HISS predicts that O-deficient site (V_O) with added N close to the a-SiO2/a-InGaZnO4 interface (5.6 Å into the a-SiO2 from interface 1) (remark: one site in one model; a metastable level in HSE06; the passivant doesn't stay bonded at the defect; includes a wider rearrangement of the stack; an unsure charge correction; the same calculation in HSE06 missed its lab check) has a transition level above valence band of amorphous InGaZnO4 (+4/+3) of 0.59 eV.